Calculated properties

Crystal & Case & Functional & Remark & Metastable (3-/4-) thermodynamic transition level above the valence band edge [eV] \\
\hline
ferroelectric orthorhombic hafnium dioxide & Sc_Hf–Ta_Hf complex & DFT (r2SCAN) & some electrons of Sc_Hf–Ta_Hf(-4) may be the host's own & 4.57 \\